{"formula": "Ga2RuSr", "sg": "R-3m, rhombohedral", "xc": "r2SCAN", "states at the Fermi level [per eV per atom]": 0.42}
{"formula": "Si2TiZr", "sg": "Pmn21, orthorhombic", "xc": "r2SCAN", "states at the Fermi level [per eV per atom]": 0.24}
{"formula": "Ce2MgSi2", "sg": "P4/mbm, tetragonal", "xc": "r2SCAN", "states at the Fermi level [per eV per atom]": 0.64}
{"formula": "Bi3Ir2Mg8", "sg": "Cmmm, orthorhombic", "xc": "r2SCAN", "states at the Fermi level [per eV per atom]": 0.34}
{"formula": "Na2Sn3Zn", "sg": "Cm, monoclinic", "xc": "r2SCAN", "states at the Fermi level [per eV per atom]": 0.20}
{"formula": "Ag2Cu5Pd2", "sg": "C2/m, monoclinic", "xc": "r2SCAN", "states at the Fermi level [per eV per atom]": 0.28}
{"formula": "Au3TiZn2", "sg": "P4/mmm, tetragonal", "xc": "r2SCAN", "states at the Fermi level [per eV per atom]": 0.44}
{"formula": "Ca4PdAu3", "sg": "I4/mmm", "xc": "r2SCAN", "states at the Fermi level [per eV per atom]": 0.60}